Calculations on the monoclinic CoFe(100) surface (C2/m, no. 12) (12.7 Å thick layer) with MEAM (force field) yield a surface energy per unit area of 2.42 J m⁻².
With DFT-LDA, we obtain for the (110) surface of TaNbC2 (P4/mmm) (6.7 Å film) (remark: doubtful: it includes the strain energy of another functional's geometry) a surface energy per unit area of 1.94 J m⁻².
Calculations on orthorhombic BN (Fmm2, no. 42) with HSE06@PBE yield a computed VBM–CBM gap of 4.64 eV. In the lab, BN (hexagonal, P63/mmc) shows a band gap of 6.5 eV (approximate value).
Calculations on the (100) surface of NiPdSi2 (P21) (4.5 Å film) with r²SCAN yield a surface energy per unit area of 0.83 J m⁻².
Calculations on W_Ti in rutile (TiO2) (substituted fraction x = 1/8) with HSE (remark: doubtful: the moment doesn't fit the electron count, so bands are partly filled on this k-mesh) yield a computed largest spacing between adjacent energy levels near the Fermi level of 2.689 eV, a computed HOMO-LUMO energy gap ΔE_HL of 0.000 eV, a total magnetic moment per cell of 1.499 μB and a largest single-site spin moment (m_max) of 0.783 μB. In experiments on undoped TiO2 (rutile, P42/mnm), the band gap is 3.1 eV.
With revTPSS, we obtain for the wurtzite InN(11-20) surface (P63mc, no. 186) (9.0 Å thick layer) (remark: doubtful: it includes the strain energy of another functional's geometry) a surface energy per unit area of 1.35 J m⁻².
Calculations on monoclinic HfSSe (P2/m, no. 10) with PBE0@PBE yield a computed VBM–CBM gap of 1.86 eV.
With SevenNet-l3i5 (machine-learned potential), we obtain for a sheet of TaW3S8 (remark: doubtful: the cell and its end members may not have kept one structure) an enthalpy of mixing from the two-dimensional end members TaS2 and WS2 of the same structure type of 7.949 meV per atom.